According to r2SCAN meta-GGA, monoclinic K$_{3}$MgCuBiO$_{6}$ [C2, no. 5] has a maximum atom-resolved spin moment of 0.669 Bohr magnetons.

According to vdW-DF3-opt1, trigonal RhPt$_{2}$Ge$_{2}$ [P$\bar{3}$m1, no. 164] has a density of states N(E) averaged over approximately E$_{F}$ ± 0.2 eV of 0.558 states/eV per atom.

According to SOGGA, tetragonal AgLiIn$_{2}$Se$_{4}$ [I$\bar{4}$, no. 82] has a formation enthalpy of -0.56 eV per atom.

According to DFT (PBEsol), tetragonal HfCuSn [P4/nmm, no. 129] has an elastic stiffness c33 of 169.9 GPa, an elastic stiffness c44 of 36.78 GPa, a ħω_p (directional average) of 4.379 eV, an in-plane Drude plasma frequency of 4.504 eV, a ħω_p,c of 4.118 eV and a bulk resistivity × MFP, directional mean of 15.53 10⁻¹⁶ Ω m².

At the MACE-MPA-0+D3(BJ) (machine-learned potential) level, ordered AgInSe<sub>0.5</sub>S<sub>0.5</sub>Te [P1, triclinic] shows a volume per atom of 29.5 Å³/atom.

At the HSE06 hybrid DFT level, rhombohedral In$_{6}$AlAs$_{6}$P [R3m, no. 160] shows a calculated lowest direct bandgap of 0.669 eV.

At the r2SCAN meta-GGA level, orthorhombic CuIr$_{3}$ [Cmmm, no. 65] (-2.4% [100] uniaxial strain) (remark: without LO-TO splitting) shows a maximum zone-center phonon frequency (no LO-TO splitting) of 237 cm⁻¹.

According to r2SCAN meta-GGA, tetragonal K$_{4}$H$_{3}$F [I4/mmm, no. 139] (external pressure of 6 GPa) has a lowest zone-center optical phonon frequency (negative if imaginary) of 70.23 cm⁻¹, a mean electronic dielectric constant ε$_{∞}$ of 2.542, a direction-averaged n(0) of 1.594 and a Δn (n$_{e}$ − n$_{o}$) of -0.005.

At the DD-r2SCANH level, tetragonal Al$_{2}$TeSe$_{4}$ [I4/m, no. 87] (+2% biaxial strain parallel to (001)) shows a calculated lowest direct bandgap of 2.762 eV.

At the r2SCAN+D3(BJ)-ATM level, tetragonal InSn [I4$_{1}$/amd, no. 141] shows a density of states N(E) averaged over approximately E$_{F}$ ± 0.2 eV of 0.463 states/eV per atom and a ⟨v$_{F}$⟩ of 12.56 10⁵ m/s.

According to HSE06 hybrid DFT, tetragonal Ag$_{5}$Al [P4/mmm, no. 123] (external pressure of 3 GPa) (remark: without LO-TO splitting) has a maximum zone-center phonon frequency (no LO-TO splitting) of 246 cm⁻¹.

According to SevenNet-0 (machine-learned potential), trigonal BaPdPO$_{6}$ [P312, no. 149] has a volume per atom of 14.0 Å³/atom.

According to HISS, hexagonal Ba$_{5}$SrB$_{2}$P$_{2}$O$_{6}$ [P$\bar{6}$m2, no. 187] has a calculated band-gap energy of 2.79 eV.

According to AM05, MoCo3 [Pmmn] has a calculated band-gap energy of 0.00 eV.

According to r2SCAN+rVV10, InSbTe3 [P21/m] (remark: doubtful: it includes the strain energy of another functional's geometry) has a formation enthalpy of -0.23 eV per atom.

At the HSE06 hybrid DFT level, Pd4GeSi [P4/mmm] shows a density of states N(E) averaged over approximately E$_{F}$ ± 0.2 eV of 0.228 states/eV per atom.